First-principles data

an extra Br atom in amorphous Ta36Si14N50, in one cell, at the highest saddle of the easiest endless path, with nearby atoms Si 2.23, Si 2.27, Ta 2.72, Ta 2.88, Ta 3.35, Ta 3.38, Ta 3.40 Å away, without zero-point energy by PBEsol on rescaled r2SCAN geometries (remark: not checked against measurements; one hop may have a higher saddle; an unconverged hop may be higher; for H in metallic glasses such barriers are mostly above the measured ones; a learned potential made the glass) -> per-atom permeation barrier relative to gaseous Br₂ 2.97 eV
rutile TiO₂ [P4₂/mnm], (Al_Ti + Ga_Ti) complex, charge -1, spin 1/2, about C1 symmetry, nucleus: Ga with 6 O at 1.94 to 2.06 Å, part of the defect, 2.06 Å from the atom with the most spin by hybrid DFT (HSE06) (remark: this charge is never the stable one) -> ⁶⁹Ga quadrupole coupling constant -9.55 MHz, asymmetry of the EFG tensor 0.82, Voronoi spin population of the atom -0.006 electrons, local s-channel spin population (PAW-sphere projection) -0.003 electrons, p contribution to the site's PAW-sphere spin magnetisation -0.006 electrons
hydroxyl-covered (0001) plane of α-phase Al₂O₃ with 15.3 × 10¹⁴ bridging OH groups per cm², ordered monolayer of the silanetriol C11H24O3Si (O-H* + R-Si(OH)3 → O-Si(OH)2R* + H2O, R = undec-10-enyl) by optB88-vdW on rev-vdW-DF2 geometries (remark: this kind of calculation missed its lab check; the silanes aren't cross-linked) -> energetically most favourable coverage on a per-molecule basis, of 3.41 and 5.11 3.41 molecules/nm²
monoclinic ZrO2 [P21/c], C on O's site next to Sc on Zr's site, charge +1, spin 1, on the O site with 3 Zr at a mean 2.09 Å, about C1 symmetry, nucleus: O with 4 Zr at 2.12 to 2.33 Å, 2.59 Å from the atom with the most spin by PBEsol on HSE06 geometries -> isotropic hyperfine parameter a for ¹⁷O -10.1 MHz, anisotropic ¹⁷O hyperfine coupling constant b (A∥ = a + 2b) -2.87 MHz, eQV_zz/h at the ¹⁷O nucleus -0.90 MHz, Voronoi spin population of the atom 0.044 electrons